crystal	case	theory	remark	Si 2p3/2 XPS binding energy referred to the vacuum level of the surface before adsorption and calibrated to a single measured peak [eV]	ΔE_B(Si 2p3/2) relative to the substrate line [eV]
clean Si(100)-p(2×2) with buckled dimers	surface Si atom (bonded to 3 Si, and to Si of the adsorbate; 0.4 Å below the adsorbate-free surface's top heavy atom) beside reacted SiI4 (split into I2Si (on Si) and 2 × I (on Si)), coverage 0.85 × 10¹⁴ cm⁻²	PBEsol ΔSCF on r2SCAN+rVV10 geometries	its lab check passed, but had no case like this; other products may be lower	104.21	-0.13